DFT results

Q: What does r2SCAN+rVV10 give for tetragonal ordered Mg0.2Hg0.8S (100) (I-4m2) (MgHg4S5 termination above MgHg4S5)?
A: The tensile surface stress τ averaged over in-plane directions is 0.2 N/m.

Task: estimate the r2SCAN meta-GGA result for the (101) surface of MnCoGe (Pnma) (ending in Ge over Mn).
Answer: tensile surface stress τ averaged over in-plane directions 0.0 N/m